First-principles data

PET-MAD-S 1.6 (machine-learned potential) predicts that neutral N_i in PbPd2Sc2 [P4/mbm, no. 127] (30-atom cell, from the pure elements) has a formation energy E_f of -0.83 eV.

r2SCAN predicts that neutral Vac_S (site 1 of 4) in Cd5S6Zn [R3, no. 146] (24-atom cell, from the pure elements) has a formation energy E_f of 2.79 eV.

SOGGA predicts that neutral O_i in Ba3FeO9Sn2 [P-3m1, no. 164] (30-atom cell, from the pure elements) (remark: doubtful: it includes the strain energy of another functional's geometry) has a formation energy E_f of 1.11 eV.

HSE06+D3(BJ) predicts that neutral H_i in PtTaTe5 [Cmcm, no. 63] (42-atom cell, from the pure elements) (remark: doubtful: it includes the strain energy of another functional's geometry) has a formation energy E_f of 0.72 eV.

HSE06 predicts that a neutral S vacancy (4-fold site) in MnCr2S4 [P-1] (28-atom cell, from the pure elements) (remark: doubtful: it includes the strain energy of another functional's geometry) has a formation energy E_f of 2.69 eV.

PBEsol gives neutral Vac_Sb (site 3 of 5) in Al3Ga3PSb5 [Pmm2, no. 25] (24-atom cell, from the pure elements) a formation energy E_f of 2.62 eV.

r2SCAN gives neutral Vac_Ra in H6IrNaRa [F-43m, no. 216] (36-atom cell, from the pure elements) a formation energy E_f of 8.37 eV.

OFR2 predicts that neutral Cu_Zn (site 3 of 3) in Cu3La2MgZn4 [P-4m2, no. 115] (30-atom cell, from the pure elements) (remark: doubtful: it includes the strain energy of another functional's geometry) has a formation energy E_f of 0.30 eV.